DFT results

diamond cubic Si (Fd-3m), interstitial Fe complexed with a substitutional Zn impurity, charge -1, spin 3/2, about C3v symmetry, nucleus: Si with 4 Si at 2.34 to 2.36 Å, 4.8 Å from the atom with the most spin, mean of 3 alike; DD-PBE0 on HSE06 geometries; atomic spin population (Voronoi partitioning) 0.010 electrons
4H-SiC (P6_3mc), Cu substituting for Si, 4H polytype, charge 0, spin 3/2, on the hexagonal site of Si, about C3v symmetry, nucleus: Si with 4 C at 1.86 to 1.89 Å, 3.09 Å from the atom with the most spin, mean of 6 alike; HSE06; atomic spin population (Voronoi partitioning) 0.011 electrons; s-projected spin magnetization within the atom's PAW sphere -0.002 electrons; PAW-sphere p spin population of the atom -0.002 electrons; integrated d spin density inside the atomic PAW sphere 0.009 electrons
monoclinic HfO2, N substituting for O, charge 0, spin 1/2, on the O site with 3 Hf at a mean 2.08 Å, about C1 symmetry, nucleus: Hf with 6 O at 2.04 to 2.23 Å and 1 N at 2.10 Å, 2.1 Å from the atom with the most spin; PBEsol on HSE06 geometries (remark: this charge is never the stable one); atomic spin population (Voronoi partitioning) -0.001 electrons